Computed values

Task: estimate the HSE06 on r2SCAN geometries result for an In atom (bonded to 5 O; to 6 O without the defect; 2.56 Å from the defect) at an O vacancy holding one H (charge -1; as H on metal; the missing O was bonded to 3 In and 1 Ga; nearest metals In at 2.1 Å, In at 2.3 Å, Ga at 2.4 Å, In at 2.6 Å and Ga at 3.7 Å) in amorphous-phase InGaZnO4 (remark: such values missed their lab check, which had only other elements; a learned potential made the glass; metals trap two of the electrons, and in HSE06 such forms are almost never as stable as charge +1).
Answer: nuclear quadrupole interaction constant C_Q(¹¹⁵In) -310 MHz